Crystal, Symmetry, Functional, G_VRH [GPa], VRH Young's modulus [GPa], Single-crystal elastic constant C11 [GPa], Single-crystal elastic constant C12 [GPa], Single-crystal elastic constant C13 [GPa], Single-crystal elastic constant C33 [GPa]
MnSiSb2, P3m1, PET-OMat-S (machine-learned potential), 6.66, 18.78, 36.41, 23.33, 40.31, 100.4